Computed values

monoclinic La<sub>8</sub>P<sub>8</sub>Se<sub>7</sub>S (No. 6)
functional: optB88-vdW
remark: doubtful: it includes the strain energy of another functional's geometry
energy of mixing from LaPS and LaPSe in the Pnma structure: 6.005 meV/atom

tetragonal InCuAuPt (100) surface (No. 119), d<sub>slab</sub> = 8.0 Å
functional: PBEsol
density of states within about 0.2 eV of the Fermi level: 0.372 states/eV per atom

YbCoIn5 (P4/mmm), neutral In vacancy (11-fold site), 28-atom cell, from the pure elements
functional: r2SCAN
defect formation energy: 1.3 eV

tetragonal Ga<sub>2</sub>CaSiN<sub>4</sub> (No. 121)
functional: GW (G₀W₀@r2SCAN)
calculated widest gap near the Fermi level: 3.228 eV
calculated gap between filled and empty levels: 3.228 eV